Simulation summary

| crystal | symmetry | case | theory | nearest-neighbour distance dNN of Sn (neighbour: F), charge -4 [Å] | displacement of Sn from the lattice site in charge state -4 [Å] |
|---|---|---|---|---|---|
| CaF2 | Fm-3m | Sn on Ca's site | DD-RSH-CAM | 2.38 | 0.81 |